crystal	symmetry	method	DOS at E$_{F}$ [per eV per atom]
orthorhombic La$_{3}$ScAu$_{2}$	Ibam	r²SCAN	1.02
rhombohedral Y$_{8}$As$_{3}$NSe$_{4}$	R$\bar{3}$m	r²SCAN	0.34
monoclinic BaPt$_{2}$GeSb	P2$_{1}$/m	r²SCAN	0.44
rhombohedral SrCa$_{2}$Pt$_{7}$B$_{2}$	R$\bar{3}$m	r²SCAN	0.20
tetragonal EuAg$_{2}$InS$_{4}$	I$\bar{4}$2m	r²SCAN	0.78
orthorhombic TiAu$_{4}$Al	Cmmm	r²SCAN	0.22
tetragonal Mg$_{3}$ZrIn$_{4}$	I4/mmm	r²SCAN	0.42
hexagonal Zr$_{4}$W$_{3}$	P6/mmm	r²SCAN	0.85
orthorhombic Rh$_{6}$AuGa$_{5}$	Cmmm	r²SCAN	0.22
BaAg5Sn7	Imm2	r²SCAN	0.34
orthorhombic CrRh$_{2}$Pt$_{3}$	Fddd	r²SCAN	1.15
rhombohedral La$_{3}$MgZn$_{4}$	R$\bar{3}$m	r²SCAN	0.71
monoclinic CuPtAsO$_{6}$	C2/c	r²SCAN+U	0.29
monoclinic Sr$_{3}$AgBi$_{3}$	C2/m	r²SCAN+rVV10	0.11
orthorhombic La$_{6}$Fe$_{2}$Au	Immm	r²SCAN	0.84
hexagonal Mg$_{4}$Pt$_{2}$InSi	P$\bar{6}$m2	r²SCAN	0.16
trigonal As$_{2}$Se$_{3}$	P$\bar{3}$1c	r²SCAN+rVV10	0.025
monoclinic Fe$_{3}$GeC	C2/c	r²SCAN	0.22
Zr2Ti5Co2Pd	P4/mbm	r²SCAN	1.06
orthorhombic ZrPd$_{6}$Pt$_{5}$	Immm	r²SCAN	1.07
Sr2Pt4BiAs3	P-4m2	r²SCAN	0.47
monoclinic Ba$_{3}$PdZn$_{3}$	C2/m	r²SCAN	0.62
orthorhombic Nb$_{12}$RuSn$_{3}$	Pmmm	r²SCAN	0.78
monoclinic CrFe$_{2}$Pd$_{8}$	C2/m	r²SCAN	0.54